Simulation summary

compound  space group  system  theory  remark  result
rhombohedral KInSbH  R3m  -  PET-OMat-S (machine-learned potential)  -  volume per atom 30.1 Å3/atom
hexagonal Ta4C2SbAs(11-20) surface  P-6m2  film thickness 6.6 Å  DFT (r2SCAN)  -  mean nearest-neighbour (NN) spacing 2.280 Å; vertical distance between the film's topmost and bottommost nuclei 5.905 Å; smallest interatomic separation 2.109 Å
hexagonal Zr4SnC2Sb  P-6m2  -  DFT-LDA  doubtful: it includes the strain energy of another functional's geometry  ΔE_f -0.88 eV/atom
tetragonal Mo6Co  I4/mmm  -  DFT (PBEsol)  -  volume per atom 14.7 Å3/atom